Compound & Space group & Method & dip position in the reflection spectrum [nm] & dip reflectivity R$_{dip}$ [%] \\
\hline
trigonal Hf$_{2}$NiCu$_{3}$In$_{2}$ & P3m1, No. 156 & r2SCAN meta-GGA & 730 & 43 \\
orthorhombic Ti$_{4}$NbIr$_{3}$ & Pmmm, No. 47 & r2SCAN meta-GGA & 400 & 50 \\
tetragonal Ba$_{2}$CuAg$_{3}$Sb$_{4}$ & P$\bar{4}$m2, No. 115 & r2SCAN+rVV10 & 710 & 28 \\
NpTe & Fm-3m & r2SCAN+rVV10 & 420 & 20 \\